With r²SCAN, we obtain for the (001) surface plane of BiHf₄Zr₃O₁₆ (space group P1) (remark: may be polar) a surface energy of 1.4 J m-2. With r²SCAN, we obtain for the (107) surface plane of Ba₂Rh₂Cu₄P₅ (space group I4/mmm) a vacuum work function of 4.0 eV. Calculations on Si27As4 (space group I-43m) with r²SCAN yield a calculated density of 2.76 g/cm³, a formation energy with respect to competing phases of 21 meV per atom and a cohesive energy per atom of 4.45 eV per atom. Calculations on Cs₃CaH₅ (space group Immm) with an estimate of Ce³⁺'s light (r2SCAN+U ΔSCF and a learned potential's force constants) yield an estimated Ce³⁺ Stokes shift of 0.32 eV and an estimated spectral width of each of the two luminescence bands of trivalent cerium at 300 K of 324 meV. With HSE, we obtain for CaBi₃₀TcSe₄₀S₈ (space group P1) a calculated bandgap energy of 0.8 eV. Calculations on BeCN2 (space group P21/c) with r²SCAN yield a formation energy of -0.6 eV per atom. With HSE, we obtain for La2Zn2SbAsO2 (space group Pmma) a cell volume per atom of 20 Å³/atom. With r²SCAN, we obtain for tetragonal CuRh₂O₄ a formation energy of -0.9 eV per atom. Calculations on the (110) surface plane of ZrMnAl (space group Cmcm) with r²SCAN yield a surface energy of 1.8 J m-2. With r²SCAN, we obtain for Ti₄Co₇Si₄ (space group P-4m2) a formation energy of -0.7 eV per atom. Calculations on Ca₃In₂N₃ (space group I4/mmm) with r²SCAN yield a B0 of 76 GPa. Calculations on WCoB3 (space group Cmcm) with r²SCAN yield a B0 of 335 GPa.